Simulation summary

SiH₂I₂* dissociating to SiH₂I* + I* on Co/Si-terminated CoSi(100) at 0.6 iPr-dad/nm², 1.56 nm² cell, iPr-dad: 1,4-diisopropyl-1,4-diazabutadiene; rev-vdW-DF2 (remark: this method missed its lab check on clean surfaces' barriers); E_a,rev (from separately adsorbed products): 0.81 eV; transition-state energy referenced to the vapour-phase reactant: -2.49 eV
HCOOH(ads) → CHOH(ads) + O(ads) on Ru(0001) at a CH₂CHCHCH₂ precoverage of 2.0 nm⁻², 1.02 nm² of surface per periodic cell; RPBE//rev-vdW-DF2 (remark: an adsorbed state may be short-lived); E_a,rev (from separately adsorbed products): 0.97 eV
CH₃CH₂I(ads) → CH₂CH₂I(ads) + H(ads) on Mo(110) at a (CH₃)₃CN precoverage of 2.9 nm⁻², 1.75 nm² of surface per periodic cell; rev-vdW-DF2 (remark: this method missed its lab check on clean surfaces' barriers; an adsorbed state may be short-lived; the barrier may be too high, as the path starts above the reactants' lowest state; the path may rise further; only an estimate, as no saddle converged; further bonds break past the saddle); E_a,rev (from separately adsorbed products): 0.96 eV
the reaction SiH3Cl* → SiH3* + Cl* on Si-terminated tetragonal WSi2(112) precovered with 16.9 F per nm², 1.24 nm² cell; r²SCAN+rVV10//rev-vdW-DF2 (remark: the same calculation in rev-vdW-DF2 missed its lab check on clean surfaces' barriers; the surface itself rearranges; the layer rearranges into a higher form than its reference, and a lower one may exist; the layer has a lower arrangement that the search missed; may include a further rebuilding of the surface); E_a,rev (from separately adsorbed products): 3.40 eV
step TaI* → Ta* + I* on the Si-terminated TaSi₂(101̄2) surface with a Si precoverage of 15.7 nm⁻², 1.53 nm² of surface per periodic cell; optB88-vdW//rev-vdW-DF2 (remark: the same calculation in rev-vdW-DF2 missed its lab check on clean surfaces' barriers; the surface itself rearranges; the layer rearranges into a lower form than its reference; an adsorbed state may be short-lived; counts from the reactant's rearranged layer; the top may be too high, as its layer is in a higher form than the reactant's; the layer is metastable); E_a,rev (from separately adsorbed products): 0.37 eV
HCHO(ads) → HCO(ads) + H(ads) on Ir(111) at a CO precoverage of 7.8 nm⁻², 1.03 nm² of surface per periodic cell; RPBE//rev-vdW-DF2 (remark: the layer rearranges into a higher form than its reference, and a lower one may exist; the saddle is mainly another motion than the bond's breaking); E_a,rev (from separately adsorbed products): 0.74 eV
reaction CH3C(C)C(C)CH3* → 2 CH3CC* on Ru/Si-terminated CsCl-type RuSi(110) precovered with 14.4 Si per nm², 0.97 nm² of surface per periodic cell; r²SCAN+rVV10//rev-vdW-DF2 (remark: the same calculation in rev-vdW-DF2 missed its lab check on clean surfaces' barriers; the surface itself rearranges; the barrier may be too low, as DFT didn't follow the whole path); E_a,rev (from separately adsorbed products): 2.30 eV; transition-state destabilization relative to the clean surface, both energies referenced to the gas (positive = less stable): 1.39 eV